DFT results

Q: What does DFT-r2SCAN give for P replacing Si (site 9 of 9) in ordered Ge0.1Si0.9 (R3m, No. 160) (3.7% P doping)?
A: The computed largest E_g near the Fermi energy is 0.747 eV and the computed gap between the highest occupied and lowest unoccupied levels is 0.000 eV.

Task: estimate the DFT-PBE result for a (001) slab of LaTiGe2 (Cmcm, No. 63) (film 6.2 angstroms in thickness) (remark: doubtful: it includes the strain energy of another functional's geometry).
Answer: surface energy γ 1.25 J m-2

Task: estimate the PET-OMat-S (machine-learned potential) result for a (010) slab of NbAl (Cmmm, No. 65) (film 6.4 angstroms in thickness).
Answer: surface energy γ 1.66 J m-2

Q: What does DFT-PBE give for the (111) surface of L12 Fe3Pt (Pm-3m) (8.6 Å film)?
A: The surface energy γ is 1.92 J m-2.